Task: estimate the DFT (r2SCAN) result for interstitial Ar in Mg1 O2 Zn1 (Pmc2$_1$, #26) (ordered phase of the alloy).
Answer: minimum Ar–Mg interatomic distance in charge state 0 2.22 Å